With DFT (PBEsol), we obtain for cubic MgIr₂Al (Fm3̄m, cubic) a calculated energy band gap of 0.00 eV.
With MACE-MPA-0 (machine-learned potential), we obtain for hexagonal AlCu (P6̄m2, hexagonal) (+1% strain applied along the [11̄00] axis) an E(ε) − E(0) of 0.502 meV/atom and a uniaxial tensile stress (negative in compression) of 1.189 GPa.